1. cryolite-type Cl₆Na₃Y: PET-MAD corrected by r²SCAN+rVV10, by classical dynamics (remark: the mean slope of a curved Arrhenius plot) activation energy of Na's diffusion with 2% of its sites empty, in dynamics under a potential corrected by DFT 0.49 eV
2. Br₆Na₃Sc (P3̄1c, trigonal): PET-MAD corrected by r²SCAN+rVV10, by classical dynamics (remark: the mean slope of a curved Arrhenius plot) activation energy of Na's diffusion with 2% of its sites empty, in dynamics under a potential corrected by DFT 0.75 eV